Computed values

Crystal & Space group & Case & Functional & Remark & Lowest optical phonon at the zone centre (negative if imaginary) [cm⁻¹] \\
\hline
Ca2PtSe & P4/mmm & - & DFT (PBEsol) & - & 39.92 \\
MnFe2Ni & I4/mmm & +2% biaxial strain in the (001) plane & r2SCAN meta-GGA & doubtful: it relaxed to a cell whose proportions differ from the given one's by over 8% & 173.3 \\